Within HSE06, Ag2 Ra1 S4 Si1 in I222 (shear strain of +2.4% between the [010] and [001] directions) is found to have a calculated band gap of 2.1 eV. Within v2-sregTM, Cr2 Nb1 O8 Ti1 in C222 is found to have a calculated band gap of 0.0 eV.